{"formula": "tetragonal lanthanum dicarbide", "xc": "r2SCAN+D3(BJ)", "electronic density of states near the Fermi level (within about 0.2 eV) [states/eV per atom]": 0.314, "average band velocity magnitude at E_F [10⁵ m/s]": 7.744}
{"formula": "TiTa₂N₃", "sg": "I4/mmm", "xc": "vdW-DF-cx", "electronic density of states near the Fermi level (within about 0.2 eV) [states/eV per atom]": 0.419}